Simulation summary

Compound; Case; Method; Remark; Result
gas-phase reaction AlF(OH)2 → Al(OH)2 + F; -; CCSD(T)//PBE0-D3(BJ); not checked against measurements; bond dissociation enthalpy at 298 K 658.3 kJ/mol
gas-phase reaction Zr(NMe2)3(NEt2) → Zr(NMe2)3 + NEt2; -; CCSD(T)//PBE0-D3(BJ); not checked against measurements; bond dissociation enthalpy at 298 K 373.5 kJ/mol
the gas-phase reaction Mg(nPr)Cl → MgCl + nPr; -; CCSD(T)//PBE0-D3(BJ); not checked against measurements; bond dissociation enthalpy at 298 K 245.3 kJ/mol
gas-phase reaction MoF5I → MoF5 + I; -; CCSD(T)//PBE0-D3(BJ); -; bond dissociation enthalpy at 298 K 55.7 kJ/mol
gas-phase reaction Y(MeCp)3 → Y(MeCp)2 + MeCp; -; ωB97M-V//PBE0-D3(BJ); not checked against measurements; "bond dissociation enthalpy at 298 K 397.6 kJ/mol; Gibbs energy of reaction at 298 K and 1 bar 334 kJ/mol; Gibbs energy of reaction at 500 K and 1 bar 290 kJ/mol; Gibbs energy of reaction at 700 K and 1 bar 245 kJ/mol"
gas-phase reaction HfF4(thf) → HfF4 + THF; thf: tetrahydrofuran; ωB97M(2)//PBE0-D3(BJ); not checked against measurements; bond dissociation enthalpy at 298 K 101.9 kJ/mol
gas-phase reaction GeCl3(iPr-amd) → GeCl3 + iPr-amd; iPr-amd: N,N'-diisopropylacetamidinato; CCSD(T)//PBE0-D3(BJ); not checked against measurements; bond dissociation enthalpy at 298 K 332.2 kJ/mol
the gas-phase reaction Hf(NMe2)(OMe)3 → Hf(NMe2)(OMe)2 + OMe; -; r2SCAN-D4//PBE0-D3(BJ); not checked against measurements; bond dissociation enthalpy at 298 K 458.3 kJ/mol
gas-phase reaction AsH2(OEt) → AsH2 + OEt; -; ωB97M-V//PBE0-D3(BJ); not checked against measurements; "bond dissociation enthalpy at 298 K 272.2 kJ/mol; Gibbs energy of reaction at 298 K and 1 bar 219 kJ/mol; Gibbs energy of reaction at 500 K and 1 bar 182 kJ/mol; Gibbs energy of reaction at 700 K and 1 bar 146 kJ/mol"
the gas-phase reaction IrBr4 → IrBr3 + Br; -; ωB97M(2)//PBE0-D3(BJ); "not checked against measurements; a ground state's spin is unsure"; bond dissociation enthalpy at 298 K 188.4 kJ/mol
gas-phase reaction Ir(MeCp)(chd) → Ir(MeCp) + chd; chd: 1,3-cyclohexadiene; PBE0-D3(BJ); not checked against measurements; "bond dissociation enthalpy at 298 K 466.5 kJ/mol; reaction entropy at 298 K and 1 bar 220 J/(mol K)"
gas-phase reaction AsCl2(SH) → AsCl2 + SH; -; ωB97M(2)//PBE0-D3(BJ); not checked against measurements; bond dissociation enthalpy at 298 K 246.4 kJ/mol
gas-phase reaction Ti(CF3)Cl3 → TiCl3 + CF3; -; ωB97M(2)//PBE0-D3(BJ); -; bond dissociation enthalpy at 298 K 197.2 kJ/mol
gas-phase reaction BiH2(OEt) → BiH2 + OEt; -; PBE0-D3(BJ); not checked against measurements; "bond dissociation enthalpy at 298 K 215.9 kJ/mol; reaction entropy at 298 K and 1 bar 175 J/(mol K)"
gas-phase reaction SnCl2(OH2) → SnCl2 + H2O; -; r2SCAN-D4//PBE0-D3(BJ); not checked against measurements; bond dissociation enthalpy at 298 K 68.1 kJ/mol
the gas-phase reaction GeMe(OMe)3 → Ge(OMe)3 + Me; -; r2SCAN-D4//PBE0-D3(BJ); -; bond dissociation enthalpy at 298 K 304.7 kJ/mol
gas-phase reaction LaCp3(NH2Me) → LaCp3 + MeNH2; -; ωB97M-V//PBE0-D3(BJ); not checked against measurements; "bond dissociation enthalpy at 298 K 86.5 kJ/mol; Gibbs energy of reaction at 298 K and 1 bar 42 kJ/mol; Gibbs energy of reaction at 500 K and 1 bar 10 kJ/mol; Gibbs energy of reaction at 700 K and 1 bar -20 kJ/mol"
gas-phase reaction BiH2(NCO) → BiH2 + NCO; -; CCSD(T)//PBE0-D3(BJ); not checked against measurements; bond dissociation enthalpy at 298 K 277.2 kJ/mol
gas-phase reaction Cu(guan) → Cu + guan; guan: N,N'-diisopropyl-2-dimethylamidoguanidinato; r2SCAN-D4//PBE0-D3(BJ); not checked against measurements; bond dissociation enthalpy at 298 K 253.7 kJ/mol
gas-phase reaction YCl2(OEt) → YCl2 + OEt; -; r2SCAN-D4//PBE0-D3(BJ); not checked against measurements; bond dissociation enthalpy at 298 K 468.5 kJ/mol
gas-phase reaction LaCl2(NHMe) → LaCl2 + NHMe; -; ωB97M-V//PBE0-D3(BJ); not checked against measurements; "bond dissociation enthalpy at 298 K 393.7 kJ/mol; Gibbs energy of reaction at 298 K and 1 bar 347 kJ/mol; Gibbs energy of reaction at 500 K and 1 bar 313 kJ/mol; Gibbs energy of reaction at 700 K and 1 bar 279 kJ/mol"
gas-phase reaction AuMe3(NMe3) → AuMe3 + NMe3; -; PBE0-D3(BJ); this method missed its lab check; "bond dissociation enthalpy at 298 K 111.9 kJ/mol; reaction entropy at 298 K and 1 bar 178 J/(mol K)"
gas-phase reaction InMe2(acac) → InMe2 + acac; acac: acetylacetonato; PBE0-D3(BJ); not checked against measurements; "bond dissociation enthalpy at 298 K 386.6 kJ/mol; reaction entropy at 298 K and 1 bar 203 J/(mol K)"
gas-phase reaction CoCp(CO)(PF3) → CoCp(CO) + PF3; -; ωB97M(2)//PBE0-D3(BJ); "this method missed its lab check; far from the other functionals"; bond dissociation enthalpy at 298 K 297.3 kJ/mol
gas-phase reaction Ir(EtCp)(chd) → Ir(EtCp) + chd; chd: 1,3-cyclohexadiene; ωB97M-V//PBE0-D3(BJ); not checked against measurements; "bond dissociation enthalpy at 298 K 454.4 kJ/mol; Gibbs energy of reaction at 298 K and 1 bar 386 kJ/mol; Gibbs energy of reaction at 500 K and 1 bar 339 kJ/mol; Gibbs energy of reaction at 700 K and 1 bar 292 kJ/mol"
gas-phase reaction Cu(hfac)(CNMe) → Cu(hfac) + CNMe; CNMe: methyl isocyanide, hfac: hexafluoroacetylacetonato; ωB97M(2)//PBE0-D3(BJ); this method missed its lab check; bond dissociation enthalpy at 298 K 208.4 kJ/mol
gas-phase reaction InH3(NHMe2) → InH3 + HNMe2; -; CCSD(T)//PBE0-D3(BJ); -; bond dissociation enthalpy at 298 K 92.0 kJ/mol
gas-phase reaction YCl2(NiPr2) → YCl2 + NiPr2; -; r2SCAN-D4//PBE0-D3(BJ); not checked against measurements; bond dissociation enthalpy at 298 K 360.7 kJ/mol
the gas-phase reaction Sn(NMe2)2(OiPr)2 → Sn(NMe2)(OiPr)2 + NMe2; -; r2SCAN-D4//PBE0-D3(BJ); not checked against measurements; bond dissociation enthalpy at 298 K 190.5 kJ/mol
the gas-phase reaction Al(OSiMe3)3 → Al(OSiMe3)2 + OSiMe3; -; ωB97M(2)//PBE0-D3(BJ); not checked against measurements; bond dissociation enthalpy at 298 K 560.0 kJ/mol
gas-phase reaction Ta(SiH3)F4 → Ta(SiH3)F3 + F; -; r2SCAN-D4//PBE0-D3(BJ); -; bond dissociation enthalpy at 298 K 585.3 kJ/mol
gas-phase reaction MnI(CO)5 → Mn(CO)5 + I; -; r2SCAN-D4//PBE0-D3(BJ); -; bond dissociation enthalpy at 298 K 205.4 kJ/mol